Hf3ZrNi2 [Fmm2]
functional: r2SCAN
modulus of rigidity: 24.3 GPa
Young's modulus of elasticity: 68.8 GPa
Poisson ratio (ν): 0.42
mass density: 11.5 g/cm3
K: 134 GPa
universal anisotropic index: 1.9

monoclinic Cr2 Mn1 S1 Se3 [Cm, no. 8]
functional: r2SCAN
modulus of rigidity: 37.5 GPa
Young's modulus of elasticity: 94.2 GPa
Poisson ratio (ν): 0.26
mass density: 5.12 g/cm3
K: 63.0 GPa
universal anisotropic index: 0.32

orthorhombic disilver sulfide [Cmcm, no. 63]
functional: r2SCAN
modulus of rigidity: 9.3 GPa
Young's modulus of elasticity: 25.8 GPa
Poisson ratio (ν): 0.38
mass density: 6.73 g/cm3
K: 24.7 GPa
universal anisotropic index: 2.4
lab value: Ag2S (P21/c): density 7.326 g/cm³ (298 K)

tetragonal Ir4 Sc5 Sn1 [P4/mmm, no. 123]
functional: r2SCAN
modulus of rigidity: 61.0 GPa
Young's modulus of elasticity: 159 GPa
Poisson ratio (ν): 0.30
mass density: 10.3 g/cm3
K: 131 GPa
universal anisotropic index: 0.42

rhombohedral N2 Ti1 Zr1 [R-3m, no. 166]
functional: r2SCAN
modulus of rigidity: 167 GPa
Young's modulus of elasticity: 415 GPa
Poisson ratio (ν): 0.24
mass density: 6.43 g/cm3
K: 270 GPa
universal anisotropic index: 0.22

triclinic F5 O1 V2 [P1, no. 1]
functional: r²SCAN+U
modulus of rigidity: 42.2 GPa
Young's modulus of elasticity: 84.1 GPa
Poisson ratio (ν): 0.00
mass density: 3.51 g/cm3
K: 21.8 GPa
universal anisotropic index: 3.2

Ca2Rh3Al [R-3m]
functional: r2SCAN
modulus of rigidity: 46.3 GPa
Young's modulus of elasticity: 122 GPa
Poisson ratio (ν): 0.32
mass density: 6.49 g/cm3
K: 115 GPa
universal anisotropic index: 0.50

tetragonal Co1 Rh1 Ti4 [P4/mmm, no. 123]
functional: r2SCAN
modulus of rigidity: 83.4 GPa
Young's modulus of elasticity: 212 GPa
Poisson ratio (ν): 0.27
mass density: 6.60 g/cm3
K: 155 GPa
universal anisotropic index: 0.10

cubic Fe1 Ir3 [Pm-3m, no. 221]
functional: r2SCAN
modulus of rigidity: 162 GPa
Young's modulus of elasticity: 414 GPa
Poisson ratio (ν): 0.28
mass density: 19.1 g/cm3
K: 307 GPa
universal anisotropic index: 0.65
lab value: density 19.3 g/cm³ (chengdeite, X-ray density)

orthorhombic Ba3 In2 Sn2 [Immm, no. 71]
functional: r2SCAN
modulus of rigidity: 20.0 GPa
Young's modulus of elasticity: 49.5 GPa
Poisson ratio (ν): 0.24
mass density: 5.42 g/cm3
K: 31.2 GPa
universal anisotropic index: 0.33

C13H15N3O2S [P-1]
functional: r²SCAN+rVV10
modulus of rigidity: 6.1 GPa
Young's modulus of elasticity: 16.0 GPa
Poisson ratio (ν): 0.32
mass density: 1.46 g/cm3
K: 14.2 GPa
universal anisotropic index: 1.6

orthorhombic C1 Nb1 Ta1 [Pnma, no. 62]
functional: r2SCAN
modulus of rigidity: 141 GPa
Young's modulus of elasticity: 358 GPa
Poisson ratio (ν): 0.27
mass density: 11.4 g/cm3
K: 255 GPa
universal anisotropic index: 0.20

triclinic Co4 Fe7 Ga1 [P-1, no. 2]
functional: r2SCAN
modulus of rigidity: 97.6 GPa
Young's modulus of elasticity: 249 GPa
Poisson ratio (ν): 0.27
mass density: 8.27 g/cm3
K: 183 GPa
universal anisotropic index: 1.1

monoclinic Al2 Ca4 O11 Si2 [C2, no. 5]
functional: r2SCAN
modulus of rigidity: 88.8 GPa
Young's modulus of elasticity: 223 GPa
Poisson ratio (ν): 0.26
mass density: 3.62 g/cm3
K: 153 GPa
universal anisotropic index: 0.56

tetragonal Bi5 Ca1 In2 [I4/mmm, no. 139]
functional: r²SCAN+rVV10
modulus of rigidity: 9.4 GPa
Young's modulus of elasticity: 26.6 GPa
Poisson ratio (ν): 0.41
mass density: 9.25 g/cm3
K: 48.0 GPa
universal anisotropic index: 4.7

tetragonal P2 Ru2 Zr1 [I4/mmm, no. 139]
functional: r2SCAN
modulus of rigidity: 101 GPa
Young's modulus of elasticity: 264 GPa
Poisson ratio (ν): 0.31
mass density: 8.08 g/cm3
K: 226 GPa
universal anisotropic index: 0.51